Computed values

MgAg2SiS4 (space group I-4), +1.5% biaxial strain in the (001) plane; LAK; computed band gap E_g: 2.61 eV
InGaN2 (space group Cm), +3.6% shear strain between [100] and [010]; MACE-MPA-0 (machine-learned potential); energy difference ΔE with respect to the unstrained lattice: 3.119 meV per atom; shearing stress: 2.033 GPa